According to r2SCAN meta-GGA, PaRu₃B (Pm-3m) has a shear modulus of 118 GPa and a modulus of elasticity in tension of 305 GPa.

At the HSE06 hybrid DFT level, LaTi₆O₁₂ (C2/m) shows a maximum local moment m_max of 0.62 Bohr magnetons, a net magnetization of 0.05 T and a ferromagnetic stabilization energy relative to the lowest competing magnetic order of -18 meV per magnetic atom.

At the r2SCAN meta-GGA level, Ta₅Ge (R-3m) shows a theoretical energy band gap of 0.00 eV.

According to r2SCAN+rVV10, Cs₂Pb₅B₄Se₁₂ (P1) has an atomic volume of 30.8 Å^3/atom.

At the r2SCAN meta-GGA level, Al6B (P-3m1) shows an atomic volume of 14.8 Å^3/atom.

According to derived from the RPA on the spins' coupling (on r2SCAN+U's orbitals), spinel MnFe₂O₄ (Fd-3m) has an E_FM − E_AFM for the lowest antiparallel configuration (RPA) of 168 meV per magnetic atom.

At the r2SCAN meta-GGA level, Ga₅Hf₁₁O₂₂ (Pc) (no spin) shows a formation energy from the elements of -3.23 eV atom⁻¹.

According to r2SCAN+rVV10, MgRu₃Sb₃ (P-6m2) has a net magnetization of 0.00 μ_B/atom.

At the r2SCAN+rVV10 level, SnTeO₄ (P2₁/c) shows a formation energy from the elements of -1.48 eV atom⁻¹.

Experiment gives LiOH (P4/nmm) a cohesive energy of 1111.1 kJ/mol, or 3.8387 eV per atom (298.15 K, atomisation enthalpy at 298 K). According to diffusion Monte Carlo on cohesion (with LDA's fixed nodes), LiOH (P4/nmm) has a diffusion Monte Carlo cohesive energy of 3.94 eV atom⁻¹.

According to r2SCAN+U, the (11-20) surface of Sr2CrOsO6 (R-3) has a surface energy of 1.59 J/m2.

At the r2SCAN+rVV10 level, SiSe₃ (C2/m) shows a net magnetization of 0.00 μ_B/atom.

At the r2SCAN+rVV10 level, SiS (Cmcm) shows a shear modulus of 22 GPa and a modulus of elasticity in tension of 54 GPa.

At the r2SCAN+rVV10 level, Ga₄BiAs₃ (P-43m) shows a shear modulus of 39 GPa and a modulus of elasticity in tension of 98 GPa.

At the r2SCANh level, LaNbO₄ (P2₁/c) (remark: the crystal is unstable) shows an energy released on reacting with solid Si of 1.68 eV per Si atom.

At the r2SCAN+U level, CuTcO₃ (Cc) shows a net magnetization of 0.00 μ_B/atom.

At the r2SCAN meta-GGA level, MgAl₂Se₄ (P-3m1) shows a shear modulus of 16 GPa and a modulus of elasticity in tension of 41 GPa.

According to DFT-LDA, CoPd7Ga4 (Pm) has a bulk modulus of 198 GPa.

Experimentally, MgSiO3 (R-3) has a bulk modulus of 210 GPa (ilmenite, 298 K, adiabatic). At the GGA-PBEsol level, akimotoite (MgSiO₃) (R-3) shows a bulk modulus of 200 GPa.

According to r2SCAN+rVV10, La₄BiSbO₁₀ (Pnma) (no spin) has an atomic volume of 15.3 Å^3/atom.

According to r2SCAN meta-GGA, Ti₆CuGa (P4/mmm) has a maximum local moment m_max of 0.54 Bohr magnetons, a net magnetization of 0.00 T, an absolute value of the spin polarization at E_F of 0.00 % and a ferromagnetic stabilization energy relative to the lowest competing magnetic order of -10 meV per magnetic atom.

At the r2SCAN meta-GGA level, Y₅N₄ (P-3m1) (remark: the magnetic order is undecided) shows a net magnetization of 0.03 μ_B/atom.

According to r2SCAN+rVV10, CdGaAsO (Pca21) has a net magnetization of 0.00 μ_B/atom.

According to AFQMC on cohesion (with the RPA's size correction), ScAlO₃ (Cmcm) has an AFQMC cohesive energy of 6.69 eV atom⁻¹ and a correlation fraction of the cohesive energy (E_coh^corr/E_coh) of 31 %.

At the r2SCAN meta-GGA level, GaNb3N6 (Cm) shows a crystallographic density D_x of 5.80 g/cm^3, a decomposition energy ΔE_d (compound minus competing phases) of 197 meV per atom and a cohesive energy E_c of 5.88 eV atom⁻¹.

According to r2SCAN+rVV10, Y₂Cr₂S₅ (P2₁/c) (remark: the magnetic order is undecided) has a net magnetization of 0.44 μ_B/atom.

At the r2SCAN+DMFT at 600 K with a fixed double counting level, Nb4Mn6AuGa (P-3m1) (double counting: fixed, bands: r2scan, kelvin: 600) shows a smaller of the magnetic-ion shares of the valence and conduction band edge states in DMFT, taken as 0 when no gap exists or a wide band sets it of 0.00 %.

At the r2SCAN meta-GGA level, InB (P2/m) shows a net magnetization of 0.00 μ_B/atom.

According to r2SCAN meta-GGA, KBa₂RuNb₂O₉ (P6₃/mmc) has an atomic volume of 13.4 Å^3/atom.

At the GW (G0W0@r2SCAN) level, SiBOF₅ (P2₁/m) shows a theoretical energy band gap of 12.65 eV.

At the r2SCAN meta-GGA level, CoRu (P63/mmc) shows a maximum local moment m_max of 1.96 Bohr magnetons, a net magnetization of 0.00 T, an absolute value of the spin polarization at E_F of 0.00 % and a ferromagnetic stabilization energy relative to the lowest competing magnetic order of -12 meV per magnetic atom.

According to r2SCAN+U, Zn₅FeScO₈ (R3m) has a theoretical energy band gap of 1.80 eV.